Computed values

Within r2SCAN+U, monoclinic MnTa2(P2O7)3 (P21/c) is found to have a bulk modulus K of 38 GPa. Within r2SCAN+rVV10, triclinic ordered CdGe0.25Si0.75Sb0.25As1.75 (P1) is found to have a bulk modulus K of 66 GPa. Within r2SCAN+rVV10, PbP3 (R-3m) is found to have a bulk modulus K of 42 GPa. When HfO2 (PbCl2 type, Pnma) is measured, the bulk modulus is 340 GPa. Within r2SCAN+rVV10, HfO2 (P-3m1) is found to have a bulk modulus K of 75 GPa. orthorhombic Zr6GeBiN2 (Pmmn) was studied in PBEsol, where its bulk modulus K equals 147 GPa. Within r2SCAN, tetragonal CuTcO4 (I-4) is found to have a bulk modulus K of 3 GPa. rhombohedral NaNi2Pt4Au3 (R-3m) was studied in r2SCAN, where its bulk modulus K equals 155 GPa. Within r2SCAN, rhombohedral Sc2MgC (R-3m) is found to have a bulk modulus K of 68 GPa. Within r2SCAN+rVV10, monoclinic RbKCuVSe4 (C2/c) is found to have a bulk modulus K of 23 GPa. rhombohedral Ga2(SeO4)3 (gallium selenate) (R-3) was studied in r2SCAN, where its bulk modulus K equals 58 GPa. monoclinic Hf15Ge16 (Cm) was studied in PBEsol, where its bulk modulus K equals 132 GPa. Within r2SCAN+rVV10, orthorhombic ZrSnS3 (Pnma) is found to have a bulk modulus K of 33 GPa. Mg3HfTi5O3N6 (I4mm) was studied in r2SCAN, where its bulk modulus K equals 236 GPa. Within r2SCAN+rVV10, tetragonal Cs2AuH2 (I4/mmm) is found to have a bulk modulus K of 6 GPa. Within r2SCAN, hexagonal Pt2Si3 (P-6m2) is found to have a bulk modulus K of 155 GPa. CaAl4 (I4/mmm) was studied in r2SCAN, where its bulk modulus K equals 60 GPa. tetragonal Ir2VO6 (P42/mnm) was studied in r2SCAN, where its bulk modulus K equals 283 GPa. hexagonal BaGeSi3O9 (P-6c2) was studied in r2SCAN, where its bulk modulus K equals 136 GPa. Within r2SCAN, hexagonal Sc3C2Cl (P63/mmc) is found to have a bulk modulus K of 109 GPa. cubic ordered In0.875Al0.125As (P213) was studied in r2SCAN+rVV10, where its bulk modulus K equals 62 GPa. WRe2Rh3 (P2/c) was studied in r2SCAN, where its bulk modulus K equals 341 GPa. rhombohedral TlBa2IrNb2O9 (R-3m) was studied in r2SCAN, where its bulk modulus K equals 112 GPa. antiperovskite Co3AlC was studied in r2SCAN, where its bulk modulus K equals 223 GPa. Within r2SCAN, tetragonal VOsIrZn (P4/nmm) is found to have a bulk modulus K of 279 GPa.